Computed values

r2SCAN+rVV10 gives the removal of one surface atom as NH3(g) on GaN(0001), with OH on three in four of the top Ga atoms and H2O on the rest, after adsorbing 7.6 HF per nm² (1.05 nm² cell) (remark: not checked against measurements; a rebuilt layer, which a real surface needn't reach; an upper bound; the polar slab has an unscreened field; the starting surface has a lower form) an E_rem, lowest value among the sites found, any ligands sourced from the surface of 1.81 eV.
RPBE//r2SCAN+rVV10 predicts that the removal of one surface atom as WI4(g) on clean W(110) surface after uptake of 10.6 I atoms/nm² (surface area of 0.85 nm² per cell) (remark: not checked against measurements; a rebuilt layer, which a real surface needn't reach; an upper bound) has an E_rem, lowest value among the sites found, any ligands sourced from the surface of -1.76 eV.